Q: What does r2SCAN+SOC give for Mg2Pd5Al in Pbam?
A: The density of states within about 0.4 eV of the Fermi energy is 0.223 states/eV per atom.

Task: estimate the HSE06 result for the point defect Se_O in Cu2CdO4 (copper cadmium oxide) in I41/a, no. 88 (6.25% Se doping).
Answer: cell length a 5.824 angstrom, c 9.393 angstrom, average distance from the impurity site to the 2 nearest atoms 2.219 angstrom and relative change in mean atomic volume 6.279 %

Q: What does HSE06 give for RbNaZnS2 (rubidium sodium zinc sulfide) in C2/c, no. 15?
A: The Rb–neighbour distance averaged over the 6 closest atoms is 3.452 angstrom.

Task: estimate the r2SCAN result for Pt10In5Ga in P2/m.
Answer: Ga–neighbour distance averaged over the 12 closest atoms 2.836 angstrom and In–neighbour distance averaged over the 12 closest atoms 2.885 angstrom

Task: estimate the PBEsol result for Cd2SeTe in P4/nmm.
Answer: E_f -0.34 eV per atom

Q: What does HSE06 give for TaMoN2 (tantalum molybdenum nitride) in P-3m1, no. 164?
A: The computed bandgap energy is 0.00 eV.

Q: What does r2SCAN+SOC give for Ba3RuN3 in P63/m (remark: doubtful: it includes the strain energy of another functional's geometry)?
A: The E_f is -0.63 eV per atom.

Task: estimate the PBEsol result for the (010) surface of Cs2BaI4 (cesium barium iodide) in C2/m, no. 12 (film 10.2 angstroms in thickness).
Answer: E_vac − E_CBM 2.09 eV

Task: estimate the BEEF-vdW result for the (101) surface of Co2TlSe2 (cobalt thallium selenide) in I4/mmm, no. 139 (film 7.3 angstroms in thickness).
Answer: magnetization M 0.00 μB per atom

Q: What does r2SCAN+SOC give for the (010) surface of CuGa2AsSe2 in Cmc21, no. 36 (film 10.3 angstroms in thickness) (remark: doubtful: it includes the strain energy of another functional's geometry)?
A: The specific surface energy is 0.34 J m-2.

Task: estimate the HLE17 result for BeAg2SiSe4 in I-4, no. 82.
Answer: median energy of optical excitations 6.003 eV

Q: What does PBEsol give for a (110)-oriented slab of Er-Zn compound ErZn (thickness ≈ 7 Å, Lu substituted for the outermost Er)?
A: The maximum site-projected spin moment is 2.478 Bohr magnetons.

Task: estimate the PBEsol result for the (10-10) surface of Sc2SnN in P63/mmc (14.1 Å film).
Answer: density of states within about 0.2 eV of the Fermi energy 0.546 states/eV per atom

Q: What does PBEsol give for the (100) surface of Rh-Cu compound Rh3Cu in I4/mmm, no. 139 (film 7.5 angstroms in thickness)?
A: The vacuum work function is 5.13 eV.

Task: estimate the PBEsol result for the point defect Se_Br in a sheet of Sc2O2ClBr (substitution level 1/4) (remark: doubtful).
Answer: E_vac − E_CBM 6.75 eV

Q: What does HSE06 give for a (110) film of MnAu8Cu2 (about 8 Å thick (on the ordered crystal's own axes), with Pd for the outermost Au)?
A: The vacuum work function is 4.61 eV.

Q: What does HSE06 give for the point defect Y_In[0] (site 1 of 2) in KYIn2I6 (potassium yttrium indium iodide) in R3, no. 146 (simulation box of 30 atoms)?
A: The average nearest-neighbor outward relaxation at the defect site is -0.414 angstrom and the greatest distance moved by any host atom is 0.757 angstrom.

Task: estimate the HISS result for the (100) surface of Sc4CS3 in I4/mmm, no. 139 (film 12.6 angstroms in thickness).
Answer: density of states within about 0.2 eV of the Fermi energy 0.345 states/eV per atom

Q: What does PET-OMat-S (machine-learned potential) give for IrPt4Ni5 in P4/mmm (remark: without LO-TO splitting)?
A: The highest phonon wavenumber at q = 0 (without LO–TO splitting) is 247 cm-1.

Task: estimate the HSE06+D3(BJ) result for a 2D slab of Zr2TaSe6 (zirconium tantalum selenide) in C2/m, no. 12 (2L).
Answer: vacuum work function 5.02 eV

Task: estimate the BEEF-vdW result for the Pd-Au-In compound Pd12AuIn3 in P4/mmm, no. 123.
Answer: density of states within about 0.4 eV of the Fermi energy 0.849 states/eV per atom

Task: estimate the vdW-DF3-opt2 result for a (100)-oriented slab of W-Ru-Ni compound W2RuNi (t_film ≈ 8 Å, surface ∥ parent {110}_tet).
Answer: density of states within about 0.2 eV of the Fermi energy 0.826 states/eV per atom

Q: What does r2SCAN+SOC give for Hf substituting for Sc (next to 7 Cu, 6 Sc and 1 Zn) in Sc6Cu5Zn in Cmmm (1 in 18) (remark: doubtful: it includes the strain energy of another functional's geometry)?
A: The energy of substitution is 0.43 eV.

Q: What does PBEsol give for the (100) surface of Bi2Se3 in P21/m (7.2 Å film)?
A: The computed lowest direct bandgap is 1.170 eV.
Experiment gives bulk Bi2Se3 (rhombohedral, R-3m) a band gap of 0.3 eV (single crystal).

Task: estimate the r2SCAN+rVV10 result for the point defect N_C[0] in Ti6CN in P-31c, no. 163 (vs. pure elements, 48 atoms/cell).
Answer: formation energy E_f -2.45 eV

Q: What does r2SCAN give for the (100) surface of Ca-Au-Cu compound Ca2Au2Cu in Immm, no. 71 (film 8.4 angstroms in thickness) (remark: doubtful)?
A: The density of states within about 0.2 eV of the Fermi energy is 0.392 states/eV per atom.

Task: estimate the LAK result for TaSiGe in Fmm2, no. 42.
Answer: computed bandgap energy 0.00 eV
Experimentally, TaSiGe (phase not stated) has a band gap of 0 eV (metallic, no gap).

Q: What does PBEsol+DMFT give for the Co-Pt-Cu compound Co4Pt5Cu in P4/mmm, no. 123?
A: The long-time d-shell moment in the paramagnet (maximum over sites) is 1.482 Bohr magnetons and the instantaneous d-shell moment (maximum over sites) is 1.878 Bohr magnetons.

Task: estimate the PBEsol+DMFT result for the (010) surface of La2NiTiO6 in P21/c (8.3 Å film).
Answer: computed bandgap energy 2.90 eV

Q: What does GAM give for the point defect V_Ag[0] in AgCu5P (silver copper phosphide) in P4/mmm, no. 123 (simulation box of 28 atoms)?
A: The density of states within about 0.4 eV of the Fermi energy is 0.330 states/eV per atom.

Task: estimate the MACE-MPA-0 (machine-learned potential) result for the (001) surface of Y-Co compound Y3Co in Pnma, no. 62 (film 12.3 angstroms in thickness).
Answer: specific surface energy 0.95 J m-2

Task: estimate the r2SCAN result for the (110) surface of Ti-Ta-Ru-Al compound TiTa2Ru4Al in P4/mmm, no. 123 (film 10.9 angstroms in thickness).
Answer: specific surface energy 2.41 J m-2